With r²SCAN+rVV10, we obtain for the band of the symmetric Ru-O stretch of O bonded to Ir and Ru (one mode per cell) at the reacting site after the step RuO4 → RuO3* + O* on clean (111) surface of iridium (simulation cell of 1.0 nm²) (remark: the product may have lower forms) a mean length of the bonds involved in the stretch of 1.811 angstrom and a k_∥ (Cartesian, interatomic, along the bond) of 21.1 eV/Å².

Calculations on the band of the antisymmetric N-H stretch of weakly hydrogen-bonded NH2 bonded to Hf and Si (the lower in wavenumber of 2 such; one mode per cell) at the reacting site after the step N-HfCl2(NH2)* + NH3 → N-HfCl(NH2)2* + HCl (earlier: HfCl4 binds at N-H and loses Cl as HCl, then NH3 replaces the grafted group's Cl with NH2, releasing HCl) on β-Si3N4(0001) with 6.0 NH2 and 6.0 NH per nm² (1.5 nm² cell) with DFT (PBEsol) (remark: the product may have lower forms) yield a mean length of the bonds involved in the stretch of 1.027 angstrom.

Calculations on the band of the C-C stretch of CH3 bonded to C (mixed with the rock of CH3 bonded to C; the lower in wavenumber of 2 such; one mode per cell) at the reacting site after the step OH* + EtSH → SEt* + H2O on hydroxylated monoclinic HfO2(-111) with terminal and bridging OH densities of 2.3 and 2.3 nm⁻² respectively (simulation cell of 1.3 nm²) with rev-vdW-DF2 (remark: the product may have lower forms) yield a mean length of the bonds involved in the stretch of 1.523 angstrom.

Calculations on the band of the antisymmetric N-C stretch of CH3 bonded to N (mixed with the rock of CH3 bonded to N; the 2nd highest in wavenumber of 3 such; one mode per cell) at the reacting site after the step HfCp(NMe2)3 → Hf(C5H5)(NMe2)2* + NMe2* on clean (100) face of silicon with p(2×2)-ordered buckled dimers (simulation cell of 1.2 nm²) with rev-vdW-DF2 (remark: the product may have lower forms) yield a mean length of the bonds involved in the stretch of 1.457 angstrom.

With r²SCAN+rVV10, we obtain for the band of the O-C stretch of CH3 bonded to O (one mode per cell) at the reacting site before the step OMe* → O* + CH3* (earlier: OMe is adsorbed alone) on clean (111) surface of rhodium (simulation cell of 1.0 nm²) a mean length of the bonds involved in the stretch of 1.428 angstrom and a k_∥ (Cartesian, interatomic, along the bond) of 17.7 eV/Å².

With DFT (PBEsol), we obtain for the band of the symmetric Mo-O stretch of O bonded to Mo (one mode per cell) at the reacting site before the step O-H* + O-MoO2Cl* → (O)2MoO2* + HCl (earlier: MoO2Cl2 binds at O-H and loses Cl as HCl) on amorphous InGaZnO4 slab bearing 6.9 OH per square nanometer of surface (simulation cell of 1.2 nm²) (remark: one small patch, and a learned potential made the glass) a mean length of the bonds involved in the stretch of 1.704 angstrom.

With r²SCAN+rVV10, we obtain for the band of the B-F stretch of F bonded to B (one mode per cell) at the reacting site before the step F* + BF2* → BF3 (earlier: BF3 dissociates at its bond to F) on bare Mo(110) (1.1 nm² cell) a mean length of the bonds involved in the stretch of 1.325 angstrom and a k_∥ (Cartesian, interatomic, along the bond) of 33.4 eV/Å².

With r²SCAN+rVV10, we obtain for the band of the Si-O stretch of OH bonded to Si (mixed with the motion of the slab's own bonds; 4 modes per cell) at the reacting site before the step O-H* + SiH3(NiPr2) → O-SiH3* + HNiPr2 on amorphous SiO2 slab bearing 4.1 OH per square nanometer of surface (simulation cell of 1.5 nm²) (remark: one small patch, and a learned potential made the glass) a mean length of the bonds involved in the stretch of 1.618 angstrom, a k_∥ (Cartesian, interatomic, along the bond) of 28.2 eV/Å² and a proportion of the band due to the named motion of 79 %.

With DFT (PBEsol), we obtain for the band of the antisymmetric Mo-F stretch of F bonded to Mo (mixed with the Mo-O stretch of OH bonded to Mo; the higher in wavenumber of 2 such; one mode per cell) at the reacting site after the step O-MoF5* + H2O → O-MoF4(OH)* + HF (earlier: MoF6 binds at O-H and loses F as HF) on hydroxyl-terminated α-Al2O3(0001) (15.3 μ-OH/nm²) (simulation cell of 1.4 nm²) (remark: the product may have lower forms) a mean length of the bonds involved in the stretch of 1.878 angstrom.

With rev-vdW-DF2, we obtain for the band of the symmetric C-H stretch of CH3 bonded to N (6 modes per cell) at the reacting site after the step Ge-H* + Hf(NMe2)4 → Ge-Hf(NMe2)3* + HNMe2 on (111) face of germanium with one hydrogen atom chemisorbed on each outermost atom (simulation cell of 1.2 nm²) (remark: the product may have lower forms) a mean length of the bonds involved in the stretch of 1.109 angstrom.

With rev-vdW-DF2, we obtain for the band of the antisymmetric Ru-C stretch of CH bonded to two C and Ru (2 modes per cell) at the reacting site after the step RuCp2 → Ru(C5H5)* + C5H5* on clean (111) surface of copper (simulation cell of 0.9 nm²) (remark: the product may have lower forms) a mean length of the bonds involved in the stretch of 2.168 angstrom.

Calculations on the band of the Al-C stretch of CH3 bonded to Al (one mode per cell) at the reacting site after the step SiMe3* → SiMe2* + Me* (earlier: SiMe3(NMe2) dissociates at its bond to NMe2) on bare Al(111) (1.1 nm² cell) with r²SCAN+rVV10 (remark: the product may have lower forms) yield a mean length of the bonds involved in the stretch of 1.983 angstrom, a k_∥ (Cartesian, interatomic, along the bond) of 10.2 eV/Å² and a proportion of the band due to the named motion of 75 %.